DFT results

Formula  Space group  Method  Mean atomic volume [Å³ per atom]
BaAl$_{2}$SnO$_{6}$  P4/mmm  GGA-PBEsol  10.7